Calculations on orthorhombic PtAuGa2 (Pmc2_1, no. 26) with HSE06 hybrid DFT yield an E_form of -0.54 eV atom⁻¹.